Relaxed structures from a DFT study of these cases:
- the reaction Hf* + F* + HCOOH(g) → Hf(HCOO)* + HF(g) at a top Hf atom (originally bonded to 6 F; already out on the surface, 6.3 Å from its lattice site) on fluorinated monoclinic HfO2(-111), with 18.3 F per nm²
- the reaction Hf(HCOO)* + 3 F* → Hf vacancy + HfF3(HCOO)(g) at a top Hf atom (originally bonded to 6 F; already out on the surface, 6.3 Å from its lattice site) on fluorinated monoclinic HfO2(-111), with 18.3 F per nm²
- the reaction Hf* + 4 F* → Hf vacancy + HfF4(g) at a top Hf atom (originally bonded to 6 F; already out on the surface, 6.3 Å from its lattice site) on fluorinated monoclinic HfO2(-111), with 18.3 F per nm²
- the reaction Hf* + 4 F* + HCOOH(g) → Hf vacancy + HfF3(HCOO)(g) + HF(g) at a top Hf atom (originally bonded to 6 F; already out on the surface, 6.3 Å from its lattice site) on fluorinated monoclinic HfO2(-111), with 18.3 F per nm²
- a top Hf atom (originally bonded to 6 F; already out on the surface, 6.3 Å from its lattice site) carrying 1 HCOO (the surface has 1 F fewer) on fluorinated monoclinic HfO2(-111), with 18.3 F per nm²

They can include metastable forms and reference structures, such as a clean host or a free molecule. Learned potentials proposed many of the starting structures, and made any amorphous part.

A slab (CF47HHf36O50), relaxed in r2SCAN+rVV10 with the first 48 atoms held:
135
Lattice="11.8704 0 0 -4.9449 11.0328 0 0 0 30" pbc="T T F"
F 9.338 1.95 6.002
F 3.736 5.632 6
F -1.868 9.308 6
F 6.496 1.331 6.55
F 0.893 5.012 6.549
F 7.156 8.689 6.55
F 2.478 2.904 6.79
F 8.741 6.584 6.793
F 3.136 10.257 6.793
F -0.059 2.375 6.91
F 6.208 6.051 6.912
F 0.603 9.726 6.913
F 7.902 3.656 7.112
F 2.297 7.333 7.113
F -3.308 11.009 7.113
F 10.588 0.273 7.436
F 4.982 3.952 7.436
F -0.624 7.63 7.437
O 4.238 0.622 7.831
Hf 9.644 2.478 7.787
O -1.368 4.301 7.831
Hf 4.039 6.155 7.787
O 4.898 7.978 7.832
Hf -1.566 9.832 7.787
Hf 6.326 0.195 8.047
Hf 0.721 3.875 8.045
Hf 6.986 7.552 8.046
Hf 3.796 2.488 8.232
Hf -1.809 6.166 8.234
Hf 4.457 9.844 8.233
F 8.348 0.873 8.5
F 2.743 4.551 8.499
F -2.862 8.229 8.502
Hf 0.484 0.349 8.714
Hf 6.749 4.027 8.713
Hf 1.143 7.705 8.713
F 1.806 2.053 8.871
O 5.873 2.157 8.941
F 8.072 5.729 8.873
O 0.267 5.835 8.941
F 2.467 9.407 8.875
O 6.533 9.512 8.942
O -0.677 2.062 9.205
O 5.588 5.74 9.205
O -0.017 9.419 9.206
O 8.494 3.226 9.455
O 2.889 6.904 9.455
O -2.716 10.583 9.456
O 3.797 2.896 10.187
O -1.804 6.553 10.181
O 4.482 10.294 10.158
O 6.606 0.214 10.504
O 1.003 3.862 10.524
O 7.263 7.541 10.493
O 0.216 0.266 10.801
O 6.478 3.939 10.799
O 0.87 7.605 10.821
Hf 5.486 1.989 11.123
Hf -0.102 5.656 11.124
Hf 6.158 9.326 11.089
O 4.852 7.783 11.225
O 4.209 0.412 11.263
Hf -0.272 2.303 11.257
O -1.387 4.086 11.324
Hf 5.959 6 11.308
Hf 0.368 9.671 11.312
Hf 8.529 3.485 11.459
Hf 2.923 7.157 11.506
O -1.582 9.029 11.529
Hf -2.674 10.825 11.507
O 9.659 1.708 11.563
O 4.02 5.359 11.557
Hf 8.361 0.128 11.707
Hf -2.855 7.468 11.736
Hf 2.778 3.766 11.798
O 7.999 5.5 12.04
O 2.428 9.216 11.979
O 1.747 1.812 12.075
O 7.283 1.954 12.33
O -3.974 9.271 12.308
O 1.64 5.593 12.354
O 5.107 10.207 12.615
O 4.476 2.841 12.674
O -1.156 6.547 12.658
F -0.165 2.611 13.336
O 5.958 6.392 13.348
O 0.416 9.93 13.365
F 8.837 3.726 13.597
O 3.22 7.401 13.608
O -2.263 10.98 13.602
O -3.236 7.344 13.841
O 3.058 11.008 13.819
O 2.38 3.613 13.91
Hf 7.551 5.447 14.125
Hf 2.142 9.147 14.092
O 0.183 0.06 14.241
Hf 1.499 1.61 14.193
F 0.766 7.429 14.349
O 6.508 3.72 14.367
F -0.03 5.122 14.469
F 5.595 1.265 14.552
Hf 7.66 1.983 14.612
Hf 2.014 5.599 14.599
F 6.146 8.737 14.567
Hf -3.559 9.341 14.579
Hf 5.151 10.751 14.561
O 9.702 1.656 14.728
Hf 4.528 3.351 14.723
Hf -1.292 6.846 14.657
O 4.062 5.256 14.922
O -1.514 8.803 15.003
Hf -0.706 10.66 15.143
Hf 4.791 7.122 15.169
F 3.288 1.736 15.287
F 9.204 5.525 15.39
F 3.915 9.236 15.356
F 1.108 9.659 15.739
F 6.58 6.138 15.755
F 0.424 2.235 15.887
F 2.699 7.117 15.909
F -2.826 10.808 15.904
F 7.554 0.923 16.217
F 8.517 3.218 16.192
F 1.751 4.723 16.291
F 7.927 8.515 16.253
F 10.591 0.243 16.547
F 5.084 3.077 16.528
Hf 10.335 2.365 16.608
O -0.574 6.45 16.647
F 4.458 0.063 16.962
O -0.924 4.275 17.007
F 5.001 7.568 16.989
C -0.48 5.409 17.342
H 0.006 5.496 18.317
F 9.923 1.99 18.394
